compound & functional & remark & defect segregation energy, E_seg, from the IrAl bulk to the boundary (negative for attraction) [eV] \\
\hline
diffusion of the pair of substitutional Si and a vacancy on Al sites along the Σ5 (310)[001] symmetric tilt grain boundary in CsCl-type IrAl & RPBE & not checked against measurements & -0.26 \\